| crystal | space group | case | functional | result |
|---|---|---|---|---|
| (100)-oriented AgIn8 surface | I4/mmm | 19.6 Å film | DFT-r2SCAN | average nearest-neighbour interatomic distance 3.124 Å; height difference between the highest and lowest nuclei in the film 17.69 Å; separation of the closest pair of atoms 2.997 Å |
| (100)-oriented CaY2O2 surface | I4/mmm | 9.7 Å film | DFT-r2SCAN | average nearest-neighbour interatomic distance 2.458 Å; height difference between the highest and lowest nuclei in the film 7.783 Å; separation of the closest pair of atoms 2.150 Å |
| (11-20)-oriented InAl2 surface | P-3m1 | 7.5 Å film | DFT-r2SCAN | average nearest-neighbour interatomic distance 2.807 Å; height difference between the highest and lowest nuclei in the film 6.713 Å; separation of the closest pair of atoms 2.666 Å |
| (11-20)-oriented MgCd3SeTe3 surface | P3m1 | 9.0 Å film | DFT-HSE06 | average nearest-neighbour interatomic distance 2.708 Å; height difference between the highest and lowest nuclei in the film 7.461 Å; separation of the closest pair of atoms 2.576 Å |
| CaGe3 | - | slab cut parallel to the (101) plane, about 13 Å thick, with Ga for the outermost Ge | DFT-PBEsol | average nearest-neighbour interatomic distance 2.731 Å; height difference Δz between the highest and lowest atoms 11.82 Å; distance from a substituent to the closest unsubstituted atom of the slab 2.666 Å |
| (11-20)-oriented V2IrC surface | R3m | 7.1 Å film | DFT-r2SCAN | average nearest-neighbour interatomic distance 2.095 Å; height difference between the highest and lowest nuclei in the film 5.859 Å; separation of the closest pair of atoms 1.958 Å |
| (110)-oriented MoCoSi surface | F-43m | 9.7 Å film | DFT-PBEsol | average nearest-neighbour interatomic distance 2.310 Å; height difference between the highest and lowest nuclei in the film 7.974 Å; separation of the closest pair of atoms 2.227 Å |
| (110)-oriented Hf2MnRh surface | Fm-3m | 11.2 Å film | DFT-PBEsol | average nearest-neighbour interatomic distance 2.708 Å; height difference between the highest and lowest nuclei in the film 9.061 Å; separation of the closest pair of atoms 2.638 Å |